Calculated properties

We ran HSE06@PBE on the (001) surface of CsSbO2 [C2/c] (4.7 Å film) and found that its ionization energy is 5.2 eV.
We ran PBEsol on a (110) film of LiAlF4 (about 9 Å thick, with H for the outermost F) and found that its ionization energy is 7.5 eV.
When Sr2HfTiO6(100) [I4/m] (film 5.6 angstroms in thickness) is calculated with PBE, the ionization energy is 5.0 eV.
We ran AM05 on the (0001) facet of In2O3 (indium oxide) [P3_121] (film 7.4 angstroms in thickness) and found that its ionization energy is 6.6 eV. As measured, In2O3 (Ia-3) has an ionisation energy of 8.15 eV.
When a sheet of MgAl2H8 (magnesium alanate) [P-3m1] (1L) is calculated with PBE+D3(BJ), the ionization energy is 7.8 eV.
We ran PBEsol on ordered Ge0.25Si0.75(001) [P2/m] (H-capped slab of thickness 6.7 Å) and found that its ionization energy is 4.6 eV.
When ordered Sc0.5Al0.5N(11-20) [P3m1] (film 10.0 angstroms in thickness) is calculated with PBE, the ionization energy is 4.3 eV.
When LiNbS3(11-20) [R3c] (film 12.6 angstroms in thickness) is calculated with LDA, the ionization energy is 6.2 eV.
When the (100) facet of SiO2 (silica) [P2_1] (film 4.4 angstroms in thickness) is calculated with RPBE, the ionization energy is 8.3 eV. As measured, SiO2 (amorphous) has an ionisation energy of 9.4 eV.
When antifluorite magnesium germanide(111) [Fm-3m] (film 3.7 angstroms in thickness) is calculated with rSCAN, the ionization energy is 3.7 eV.
We ran PBE+D3(BJ) on a sheet of Bi2O2ClBr [P2_1/m] (2 monolayers) and found that its ionization energy is 7.2 eV.
We ran PBE on ordered In0.4Al0.6P(100) [Imm2] (film 8.0 angstroms in thickness) and found that its ionization energy is 5.6 eV.
When the (110) facet of AlSb (aluminum antimonide) [F-43m] (film 4.4 angstroms in thickness) is calculated with PBE, the ionization energy is 5.1 eV. Measurements on it find an ionisation energy of 5.15 eV (single crystal, (110) face, photoelectric threshold).
When Mg3SSe2(11-20) [P3m1] (film 4.1 angstroms in thickness) is calculated with PBEsol, the ionization energy is 6.1 eV.
We ran PBE on fluorite cadmium fluoride(111) (film 9.5 angstroms in thickness) and found that its ionization energy is 8.3 eV. When CdF2 (Fm-3m) is measured, the ionisation energy is 11.7 eV (photoemission threshold, Ar-sputtered and annealed surface, UPS).
We ran PBE+D3 on Cd3Zn2Se4Te(010) [Cm] (film 6.5 angstroms in thickness) and found that its ionization energy is 5.5 eV.
We ran PBEsol on the (010) facet of Au2O3 (gold(III) oxide) [Fdd2] (film 12.8 angstroms in thickness) and found that its ionization energy is 6.6 eV.
When the (110) surface of HgTe [F-43m] (9.4 Å film) is calculated with PBE, the ionization energy is 5.0 eV. Experiment gives HgTe (F-43m) an ionisation energy of 5.5 eV (photoelectric threshold).
When the (010) surface of Ge2Sb2Te5 [Cm] (6.0 Å film) is calculated with optB88-vdW, the ionization energy is 4.4 eV.
We ran rSCAN on a (001) film of RbBr (rubidium bromide) (with a thickness of about 10 Å) and found that its ionization energy is 6.2 eV.
When TlAlPAs(11-20) [P3m1] (film 4.1 angstroms in thickness) is calculated with PBE0@PBE, the ionization energy is 6.4 eV.
We ran r²SCAN+D4 on the (11-20) surface of CaIn2P2 [P63/mmc] (4.0 Å film) and found that its ionization energy is 4.2 eV.
When a sheet of ordered W0.5Mo0.5Te2 [Pmma] (1L) is calculated with PBE, the ionization energy is 4.8 eV.
When a sheet of GeS (germanium monosulfide) is calculated with PBE+D3, the ionization energy is 5.1 eV.